Formula, Case, Method, Remark, Result
amorphous InGaZnO_x (In/Ga/Zn molar ratio 2/1/2), "O atom (bonded to 3 In and 1 Zn; 3.40 Å from the defect) at an O vacancy with one H 2.1 Å away (charge -1; as H on metal; the missing O was bonded to 3 In and 1 Zn; the metals nearest to the vacant site are Zn at 1.7 Å, In at 1.7 Å, In at 2.1 Å, In at 2.6 Å and Zn at 3.6 Å)", HSE06 on r2SCAN geometries, "such values missed their lab check; a learned potential made the glass; it may ionize in a larger cell; metals trap two of the electrons, and in HSE06 such forms are almost never as stable as charge +1", ¹⁷O QCC (C_Q) -3.33 MHz
In-Zn-O in the amorphous phase (In:Zn at. ratio 1:1), "O atom (bonded to 1 In and 3 Zn at 1.93 to 2.11 Å) (the higher in coupling of 2 such), melt-quench model no. 5, without defects", r2SCAN with semicore states, such values missed their lab check; a learned potential made the glass, ¹⁷O QCC (C_Q) -1.48 MHz
amorphous InGaZnO_x (In/Ga/Zn molar ratio 5/1/6), "O atom (bonded to 3 In; 2.86 Å from the defect) at an O vacancy (charge +2; the missing O was bonded to 3 In and 1 Ga; nearest metals In at 2.4 Å, In at 2.5 Å, Ga at 2.6 Å, In at 2.8 Å and Zn at 3.4 Å)", LAK on r2SCAN geometries, such values missed their lab check; a learned potential made the glass, ¹⁷O QCC (C_Q) 4.86 MHz
In-Zn-O in the amorphous phase (In:Zn at. ratio 1:5), "O atom (bonded to 4 Zn; 3.13 Å from the defect) at an O vacancy (charge 0; the missing O was bonded to 1 In and 3 Zn; nearest metals In at 2.1 Å, Zn at 2.2 Å, Zn at 2.5 Å, Zn at 2.7 Å and Zn at 3.1 Å)", LAK on r2SCAN geometries, "such values missed their lab check; a learned potential made the glass; it may ionize in a larger cell; the sign means little, as η is near 1", ¹⁷O QCC (C_Q) -2.21 MHz
Ga-Zn-O in the amorphous phase (Ga:Zn at. ratio 1:2), "O atom (bonded to 4 Zn; to 3 Zn without the defect; 3.28 Å from the defect) at interstitial H (charge +1; as a hydroxyl; nearest metals Ga at 2.5 Å, Zn at 2.5 Å, Zn at 2.8 Å, Ga at 3.0 Å and Zn at 3.3 Å)", LAK on r2SCAN geometries, such values missed their lab check; a learned potential made the glass; includes a lasting rearrangement of the glass, ¹⁷O QCC (C_Q) 2.13 MHz
In-Zn-O in the amorphous phase (In:Zn at. ratio 1:3), "O atom (bonded to 2 In and 2 Zn; 2.75 Å from the defect) at an O vacancy holding one H (charge -1; as H on metal; the missing O was bonded to 3 In and 1 Zn; nearest metals In at 1.6 Å, In at 2.0 Å, Zn at 2.3 Å, In at 2.7 Å and In at 3.6 Å)", HSE06 on r2SCAN geometries, "such values missed their lab check; a learned potential made the glass; it may ionize in a larger cell; metals trap two of the electrons, and in HSE06 such forms are almost never as stable as charge +1", ¹⁷O QCC (C_Q) -2.22 MHz
amorphous In-Ga-Zn oxide (In:Ga:Zn = 4:1:1), "O atom (bonded to 2 In and 1 Ga; 3.78 Å from the defect) at interstitial H (charge +1; as a hydroxyl; nearest metals In at 2.5 Å, In at 2.5 Å, In at 2.8 Å, In at 3.0 Å and In at 3.3 Å)", HSE06 on r2SCAN geometries, such values missed their lab check; a learned potential made the glass, ¹⁷O QCC (C_Q) 4.93 MHz
amorphous InGaZnO_x (In/Ga/Zn molar ratio 3/2/1), "O atom (bonded to 2 In and 2 Ga; 3.71 Å from the defect) at an O vacancy holding one H (charge +1; as H on metal; the missing O was bonded to 1 In, 1 Ga and 1 Zn; nearest metals Ga at 1.7 Å, In at 2.0 Å, Zn at 3.2 Å, Ga at 3.2 Å and In at 3.7 Å)", HSE06 on r2SCAN geometries, "such values missed their lab check; a learned potential made the glass; includes a lasting rearrangement of the glass; the sign means little, as η is near 1", ¹⁷O QCC (C_Q) 2.28 MHz
amorphous In-Zn oxide (In:Zn = 2:1), "O atom (bonded to 3 In and 1 Zn at 2.14 to 2.17 Å), defect-free, quenched sample 3", LAK on r2SCAN geometries, such values missed their lab check; a learned potential made the glass, ¹⁷O QCC (C_Q) 2.65 MHz
amorphous InGaZnO_x (In/Ga/Zn molar ratio 2/3/1), "O atom (bonded to 1 In and 2 Ga; 3.77 Å from the defect) at interstitial H (charge +1; as a hydroxyl; nearest metals Ga at 2.4 Å, Ga at 2.5 Å, Ga at 2.9 Å, Ga at 2.9 Å and In at 3.4 Å)", r2SCAN, such values missed their lab check; a learned potential made the glass, ¹⁷O QCC (C_Q) 5.75 MHz; EFG asymmetry parameter η 0.60
amorphous Ga-Zn oxide (Ga:Zn = 2:1), "O atom (bonded to 2 Ga and 1 Zn; 2.94 Å from the defect) at interstitial H (charge -1; as H on metal; nearest metals Ga at 1.5 Å, Ga at 3.3 Å, Zn at 3.3 Å, Ga at 3.3 Å and Ga at 3.4 Å)", LAK on r2SCAN geometries, such values missed their lab check; a learned potential made the glass; usually not the lowest form at this charge; includes a lasting rearrangement of the glass, ¹⁷O QCC (C_Q) 5.32 MHz
amorphous Ga-Zn oxide (Ga:Zn = 1:1), "O atom (bonded to 1 Ga and 3 Zn; 2.49 Å from the defect) at an O vacancy holding one H (charge -1; as H on metal; the missing O was bonded to 2 Ga and 2 Zn; nearest metals Ga at 1.1 Å, Ga at 1.7 Å, Zn at 2.3 Å, Zn at 2.4 Å and Zn at 3.5 Å)", r2SCAN, such values missed their lab check; a learned potential made the glass; metals trap two of the electrons, ¹⁷O QCC (C_Q) -3.01 MHz; EFG asymmetry parameter η 0.39
amorphous InGaZnO_x (In/Ga/Zn molar ratio 1/1/2), "O atom (bonded to 2 Ga at 1.79 to 1.80 Å), melt-quench model no. 7, without defects", LAK on r2SCAN geometries, "such values missed their lab check; a learned potential made the glass; the sign means little, as η is near 1", ¹⁷O QCC (C_Q) 4.12 MHz
amorphous In-Ga oxide (In:Ga = 1:2), "O atom (bonded to 2 In and 1 Ga at 1.84 to 2.09 Å), defect-free, quenched sample 3", r2SCAN with semicore states, such values missed their lab check; a learned potential made the glass, ¹⁷O QCC (C_Q) 4.95 MHz
a-InGaZnO4, "O atom (bonded to 1 In, 2 Ga and 1 Zn; 3.36 Å from the defect) at an O vacancy with one H 2.3 Å away (charge +1; as H on metal; the missing O was bonded to 1 In, 1 Ga and 2 Zn; the metals nearest to the vacant site are Ga at 2.0 Å, Zn at 2.2 Å, Zn at 2.4 Å, In at 3.0 Å and Ga at 3.1 Å)", HSE06 on r2SCAN geometries, "such values missed their lab check; a learned potential made the glass; the sign means little, as η is near 1", ¹⁷O QCC (C_Q) 2.06 MHz
amorphous InGaZnO_x (In/Ga/Zn molar ratio 2/1/3), "O atom (bonded to 3 Zn at 1.81 to 1.94 Å), melt-quench model no. 5, without defects", r2SCAN with semicore states, such values missed their lab check; a learned potential made the glass, ¹⁷O QCC (C_Q) 4.85 MHz
amorphous In-Ga-Zn oxide (In:Ga:Zn = 1:4:1), "O atom (bonded to 2 Ga and 1 Zn at 1.83 to 1.93 Å), defect-free, quenched sample 6", r2SCAN with semicore states, such values missed their lab check; a learned potential made the glass, ¹⁷O QCC (C_Q) 5.88 MHz
In-Zn-O in the amorphous phase (In:Zn at. ratio 1:2), "O atom (bonded to 1 In and 3 Zn; 3.21 Å from the defect) at an O vacancy with one H 2.9 Å away (charge -1; as H on metal; the missing O was bonded to 1 In and 3 Zn; the metals nearest to the vacant site are Zn at 1.5 Å, Zn at 1.6 Å, Zn at 1.9 Å, In at 2.7 Å and In at 2.9 Å)", LAK on r2SCAN geometries, "such values missed their lab check; a learned potential made the glass; metals trap two of the electrons, and in HSE06 such forms are almost never as stable as charge +1", ¹⁷O QCC (C_Q) 2.42 MHz
In-Ga-O in the amorphous phase (In:Ga at. ratio 3:1), "O atom (bonded to 4 In; 3.98 Å from the defect) at an O vacancy with one H 3.6 Å away (charge -1; as H on metal; the missing O was bonded to 3 In and 1 Ga; the metals nearest to the vacant site are Ga at 1.3 Å, In at 1.7 Å, In at 2.6 Å, In at 2.6 Å and In at 3.7 Å)", HSE06 on r2SCAN geometries, "such values missed their lab check; a learned potential made the glass; metals trap two of the electrons, and in HSE06 such forms are almost never as stable as charge +1", ¹⁷O QCC (C_Q) 1.71 MHz
amorphous InGaZnO_x (In/Ga/Zn molar ratio 5/1/3), "O atom (bonded to 2 In and 2 Zn; 3.49 Å from the defect) at an O vacancy holding one H (charge -1; as H on metal; the missing O was bonded to 4 In; nearest metals In at 1.8 Å, In at 1.9 Å, In at 2.1 Å, In at 2.8 Å and Ga at 3.7 Å)", r2SCAN, "such values missed their lab check; a learned potential made the glass; it may ionize in a larger cell; metals trap two of the electrons, and in HSE06 such forms are almost never as stable as charge +1", ¹⁷O QCC (C_Q) -1.30 MHz; EFG asymmetry parameter η 0.34
In-Ga-O in the amorphous phase (In:Ga at. ratio 1:5), "O atom (bonded to 2 In and 1 Ga; 2.57 Å from the defect) at interstitial H (charge -1; as H on metal; nearest metals Ga at 1.6 Å, In at 2.3 Å, Ga at 3.0 Å, In at 3.1 Å and Ga at 3.2 Å)", r2SCAN, such values missed their lab check; a learned potential made the glass; usually not the lowest form at this charge, ¹⁷O QCC (C_Q) 5.89 MHz; EFG asymmetry parameter η 0.15
amorphous InGaZnO_x (In/Ga/Zn molar ratio 1/2/1), "O atom (bonded to 1 In and 2 Ga; 1.79 Å from the defect) at interstitial H (charge +1; as a hydroxyl; nearest metals Zn at 2.4 Å, Ga at 2.4 Å, In at 2.6 Å, In at 2.6 Å and In at 2.7 Å)", LAK on r2SCAN geometries, such values missed their lab check; a learned potential made the glass, ¹⁷O QCC (C_Q) 4.61 MHz
amorphous In-Ga oxide (In:Ga = 2:1), "O atom (bonded to 3 In; 3.40 Å from the defect) at an O vacancy holding one H (charge +1; as H on metal; the missing O was bonded to 2 In and 1 Ga; nearest metals Ga at 2.0 Å, In at 2.1 Å, In at 2.2 Å, In at 3.4 Å and In at 3.6 Å)", r2SCAN, such values missed their lab check; a learned potential made the glass; includes a lasting rearrangement of the glass, ¹⁷O QCC (C_Q) 5.88 MHz; EFG asymmetry parameter η 0.48
a-Ga2O3, "O atom (bonded to 3 Ga; 3.08 Å from the defect) (the lower in coupling of 2 such) at an O vacancy holding one H (charge +1; as H on metal; the missing O was bonded to 3 Ga; nearest metals Ga at 1.6 Å, Ga at 2.8 Å, Ga at 3.0 Å, Ga at 3.1 Å and Ga at 3.3 Å)", HSE06 on r2SCAN geometries, such values missed their lab check; a learned potential made the glass, ¹⁷O QCC (C_Q) 5.44 MHz